crystal & symmetry & case & method & remark & energy of formation [eV/atom] & experimental value \\
\hline
TaGe2 & P6222 & - & GGA-PBE & doubtful: it includes the strain energy of another functional's geometry & -0.21 & - \\
HfZrTi2Si8 (hafnium zirconium titanium silicide) & Cm & - & LDA & doubtful: it includes the strain energy of another functional's geometry & -0.68 & - \\
La4AlFe3O12 (lanthanum aluminum iron oxide) & Im-3m & - & GGA-PBE & - & -2.59 & - \\
HfS3Se5V2Zr & - & 2D form & r²SCAN & doubtful: it includes the strain energy of another functional's geometry & -1.22 & - \\
BiGe2SbTe5 & Cm & - & LDA & - & -0.07 & - \\
GeSb2Se2SnTe3 & Cm & - & GGA-PBEsol & - & -0.16 & - \\
MgZn4O5 (magnesium zinc oxide) & Imm2 & - & GGA-PBEsol & - & -1.70 & - \\
ZrSnO4 (zirconium tin oxide) & I4_1/amd & - & MACE-MPA-0+D3(BJ) (machine-learned potential) & - & -2.48 & - \\
K2AgSb (potassium silver antimonide) & Cmcm & - & SevenNet-l3i5 (machine-learned potential) & - & -0.43 & - \\
Ga3AlO6 (gallium aluminum oxide) & Cm & - & r2SCAN+D4 & - & -2.44 & - \\
hexagonal gallium monophosphide & - & - & GGA-PBE & doubtful: it includes the strain energy of another functional's geometry & -0.37 & GaP (F-43m): formation enthalpy -103.8 kJ/mol (from red phosphorus) \\
ZrTi2V2N5 (zirconium titanium vanadium nitride) & Immm & - & GGA-PBE & - & -1.39 & - \\